{"compound": "Hf-Co compound Hf₃Co", "space_group": "Cmcm, No. 63", "method": "r2SCAN", "logarithmic derivative of the magnetic moment with respect to volume": 2.03, "modulus of hydrostatic compression [GPa]": 118}
{"compound": "Hf-Fe-Ga compound HfFe₆Ga₆", "space_group": "Immm, No. 71", "method": "r2SCAN", "logarithmic derivative of the magnetic moment with respect to volume": 0.95, "modulus of hydrostatic compression [GPa]": 135}
{"compound": "Sc-Mg-Fe compound Sc₂MgFe", "space_group": "P4/mmm, No. 123", "method": "r2SCAN", "logarithmic derivative of the magnetic moment with respect to volume": 1.45, "modulus of hydrostatic compression [GPa]": 55.0}
{"compound": "Ba2Sr6In", "space_group": "Pm", "method": "r2SCAN", "logarithmic derivative of the magnetic moment with respect to volume": 0.04, "modulus of hydrostatic compression [GPa]": 11.3}
{"compound": "magnesium iron boride MgFe₂B₄", "space_group": "Immm, No. 71", "method": "r2SCAN", "logarithmic derivative of the magnetic moment with respect to volume": 1.48, "modulus of hydrostatic compression [GPa]": 193}
{"compound": "Zr-V-Co compound Zr₂VCo₃", "space_group": "P6₃/mmc, No. 194", "method": "r2SCAN", "logarithmic derivative of the magnetic moment with respect to volume": 17.2, "modulus of hydrostatic compression [GPa]": 147}
{"compound": "copper tantalum selenide Cu₂TaSe₄", "space_group": "P4̄2m, No. 111", "method": "r2SCAN+rVV10", "logarithmic derivative of the magnetic moment with respect to volume": 4.18, "modulus of hydrostatic compression [GPa]": 20.8}
{"compound": "Mg-V-Fe compound MgVFe₄", "space_group": "F4̄3m, No. 216", "method": "r2SCAN", "logarithmic derivative of the magnetic moment with respect to volume": 0.90, "modulus of hydrostatic compression [GPa]": 119}
{"compound": "titanium iron arsenide TiFeAs", "space_group": "P4/nmm, No. 129", "method": "r2SCAN", "logarithmic derivative of the magnetic moment with respect to volume": 1.18, "modulus of hydrostatic compression [GPa]": 149}
{"compound": "Y2CoPd", "space_group": "P4/mmm", "method": "r2SCAN", "logarithmic derivative of the magnetic moment with respect to volume": 1.15, "modulus of hydrostatic compression [GPa]": 86.3}
{"compound": "Fe2Rh5Ir", "space_group": "I4/mmm", "method": "r2SCAN", "logarithmic derivative of the magnetic moment with respect to volume": 0.75, "modulus of hydrostatic compression [GPa]": 254}
{"compound": "SmFe4Al8", "space_group": "I4/mmm", "method": "r2SCAN", "remark": "4f moments left out", "logarithmic derivative of the magnetic moment with respect to volume": 1.62, "modulus of hydrostatic compression [GPa]": 115}